First-principles data

SevenNet-0 (machine-learned potential) run on GeHfY in P4/nmm, no. 129, Sc_Hf, 1 in 8 finished: energy of substitution = -0.19 eV
PBEsol+D3(BJ)+SOC run on Au2Nb in P6/mmm, no. 191, Ga_Nb, 1 in 9 finished: electronic density of states near the Fermi level (within about 0.4 eV) = 0.415 states/eV per atom
HISS run on BH4K in P42/nmc, no. 137, (001) face, 16.3 Å film finished: calculated band gap = 7.52 eV
r²SCAN run on Ir4Ni in C2/m, no. 12 finished: net magnetic moment μ = 0.15 μB/atom
r²SCAN run on Al3GaHf8N4 in R-3m, no. 166 finished: electronic density of states near the Fermi level (within about 0.4 eV) = 0.322 states/eV per atom, ΔH_mix relative to Hf2GaN (R-3m) and Hf2AlN (R-3m) = 3.685 meV per atom
GGA-PBEsol run on SrSnS2 in Pmc21, P substituting for S (next to 4 Sn and 2 Sr), 1 in 16 finished: energy of substitution = 1.68 eV
LDA run on InSnZr in Cmcm, no. 63, (001) face, 8.3 Å film (remark: doubtful: it includes the strain energy of another functional's geometry) finished: surface energy = 1.40 J/m^2
r2SCAN+SOC run on LaTa4O12 in Im-3m, Sb substituting for Ta, 1 in 8 finished: electronic density of states near the Fermi level (within about 0.4 eV) = 0.374 states/eV per atom
HSE06 run on Co2NiPd3 in P3m1, no. 156, (11-20) face, 7.9 Å film (remark: doubtful: it includes the strain energy of another functional's geometry) finished: surface energy = 1.56 J/m^2
r²SCAN run on Ti5ZnGa2 in I4/mmm, (100) surface, 7.9 Å film finished: electronic density of states near the Fermi level (within about 0.2 eV) = 1.072 states/eV per atom
HSE06 run on M-NbO4Y, Co_Nb, 1 in 4 finished: calculated occupied-unoccupied gap = 1.686 eV, total magnetization of the cell = 4 Bohr magnetons, max. atomic spin moment ms = 2.669 Bohr magnetons
HSE06 run on CuGaN2Ti4 in P-6m2, no. 187, Co_Cu, 1 in 4 finished: energy of substitution = 0.67 eV
r²SCAN run on CrS5SeTa2 in Cm, no. 8, two-dimensional (2D) nanosheet, 1 layer finished: net magnetic moment μ = 0.22 μB/atom
r2SCAN+D3(BJ)+SOC run on Ti7Rh in Immm, (010) surface, 11.2 Å film finished: WF = 4.41 eV
r²SCAN run on MgAgCl3 in P-31m, Cu substituting for Mg, 1 in 6 finished: lattice parameter a = 6.606 Å, lattice constant c = 6.085 Å, mean dopant–neighbour distance over the 6 closest atoms = 2.465 Å, relative change in mean atomic volume = -0.642 %
r²SCAN run on AgAu2GaSc4 in R-3m, no. 166, (11-20) face, 4.7 Å film finished: electronic density of states near the Fermi level (within about 0.2 eV) = 0.835 states/eV per atom